When one impact of a neutral 25 eV He atom on bare W(100) slab (incident along the normal, on a line that passes 1.08 Å from W at the top and 1.44 Å from W 1.5 Å below the top, slab at 0 K) is calculated with r²SCAN molecular dynamics (remark: not checked against measurements; one trajectory, not a mean), the final kinetic energy of the scattered He atom is 20.54 eV, the He energy retention on reflection is 82.2 %, the polar emission angle of reflected helium, measured from the target normal is 17 degrees and the scattering angle θ of reflected helium (from the direction of incidence) is 163 degrees.